formula & system & theory & remark & activation barrier from the adsorbed reactant [eV] \\
\hline
reaction Ru(cymene)(chd)* → Ru(chd)* + cymene* on Ru(10-15) precovered with 5.9 O per nm² & 1.69 nm² cell, chd: 1,3-cyclohexadiene, cymene: p-cymene & r2SCAN+rVV10//rev-vdW-DF2 & the same calculation in rev-vdW-DF2 missed its lab check on clean surfaces' barriers; the layer rearranges into a higher form than its reference, and a lower one may exist; an adsorbate's ring lies on the surface, and has nearly left its metal; an adsorbed state may be short-lived; it may split as it lands; the barrier may be far too high, as the path may not begin at the reactant's lowest pose; the search may have missed a lower arrangement of the layer; the path may rise further; only an estimate, as no saddle converged & 0.88 \\
breakdown of CCHCC(O)CH₂CH₂CC already adsorbed on iridium (100) into CH₂C(O)CCHC* and CH₂CC* & - & optB88-vdW//rev-vdW-DF2 & the same calculation in rev-vdW-DF2 missed its lab check & 1.28 \\